ωB97M-V//r2SCAN+rVV10 predicts that the etch step (*O)3Si(OH) + FNO(g) → (*O)3SiF + OH(NO)(g) (FNO replacing OH) on α-cristobalite SiO2(101) with 4.9 single silanols per nm² (1.63 nm² cell) (remark: not checked against measurements) has an E_ads before reaction (negative = bound) of -0.43 eV, a reaction energy ΔE = E(separated products) − E(separated reactants) of -0.45 eV, a minimum ΔE_rxn over the sites sampled (separated reactants → separated products) of -0.55 eV, a reaction energy to the adsorbed products, referenced to the separated reactants, excluding desorption of -0.84 eV and a reaction energy of the product desorption step of 0.39 eV.

HSE06-D3(BJ)//r2SCAN+rVV10 with a ωB97M-V cluster correction predicts that the etch step (*Si)2(*SiF)Si• + HBr(g) → (*Si)2(*SiF)SiBr + H(g) (the dangling bond taking Br from HBr) on Si(100)-(2×1), with one F on each dimer atom (1.18 nm² cell) (remark: not checked against measurements) has an E_ads before reaction (negative = bound) of -0.31 eV, a reaction energy ΔE = E(separated products) − E(separated reactants) of 0.23 eV, a reaction energy to the adsorbed products, referenced to the separated reactants, excluding desorption of 0.27 eV and a reaction energy of the product desorption step of -0.04 eV.

rev-vdW-DF2//r2SCAN+rVV10 predicts that the etch step (*Ge)3GeF + HF(g) → (*Ge)2GeF2 + *GeH (HF breaking the Ge-Ge back bond) on F-terminated Ge(111) (one F per surface Ge atom) (1.25 nm² cell) (remark: not checked against measurements; a structure isn't fully relaxed) has an adsorption energy E_ads before reaction (negative = exothermic) of -0.28 eV and a reaction energy ΔE_r (product relative to isolated reactants) of 0.59 eV.

RPBE//r2SCAN+rVV10 gives the etch step (*Ge)2(*SiH)GeH + Cl2(g) → (*Ge)(*SiH)GeHCl + *GeCl (Cl2 breaking the Ge-Ge back bond) on H-terminated Si0.5Ge0.5(100)-(2×1) surface with one H per dimer atom (1.22 nm² cell) (remark: not checked against measurements; one random arrangement of the alloy) an E_ads before reaction (negative = bound) of 0.07 eV and a ΔE from the separated reactants to the product of -1.04 eV.

RPBE//r2SCAN+rVV10 gives the reaction N-H* + Ti(OiPr)4 → N-Ti(OiPr)3* + iPrOH (first ligand exchange) on β-Si3N4(0001) surface with 6.0 NH2/nm² and 6.0 NH/nm² (1.50 nm² cell) (remark: not checked against measurements) an E_ads before reaction (negative = bound) of 0.95 eV, a net reaction energy including product desorption, from separated reactants to separated products of 0.88 eV, a reaction energy for the lowest-energy site found, between separated reactants and separated products of 0.89 eV, a reaction energy to the adsorbed product state, referenced to the separated reactants, before desorption of 1.65 eV and an E_des (product) of -0.77 eV.